{"formula": "WMoN2", "sg": "#156", "case": "-4.5% biaxial strain in the (0001) plane", "xc": "PET-MAD-S 1.6 (machine-learned potential)", "energy relative to the unstrained structure [meV atom⁻¹]": 31.11, "half-trace of the in-plane stress tensor (compression negative) [GPa]": -10.88}